Computed values

Within r²SCAN+rVV10, the etch step (*Ge)SiH(OH)2 + HF(g) + H2O(g) → *GeH + H2O(g) + SiHF(OH)2(g) (HF breaking the last Si-Ge back bond, with H2O as the proton's relay) on Ge(111), with one H on each top Ge atom (1.25 nm² cell) is found to have a length of the new Ge-H bond in the product of 1.54 Å.